DFT results

| Crystal | Space group | Case | Method | Result |
|---|---|---|---|---|
| ordered TiS1.25Te0.75 | #156 | fixed Sn4S5Te3 cell | r²SCAN+D3(BJ) | lowest optical-branch frequency at the BZ center (negative for an imaginary mode) -115.4 1/cm |
| V2Ni2PtPd | #25 | ε_biax = -1.5% in the (100) plane, all other strains zero | r2SCAN meta-GGA | lowest optical-branch frequency at the BZ center (negative for an imaginary mode) 80.75 1/cm |
| Pt5AuIn2 | #139 | - | GGA-PBEsol | lowest optical-branch frequency at the BZ center (negative for an imaginary mode) 57.05 1/cm; phonon-limited basal-plane resistivity at 300 K 20.93 micro-ohm cm; phonon-limited resistivity along the c axis at 300 K 21.60 micro-ohm cm; electron-phonon coupling parameter 0.285; conduction-electron mean free path at 300 K 8.195 nm |
| Sr3CuAg2As3 | #155 | under biaxial strain of -3% in the (10-10) plane | r2SCAN meta-GGA | lowest optical-branch frequency at the BZ center (negative for an imaginary mode) 69.83 1/cm |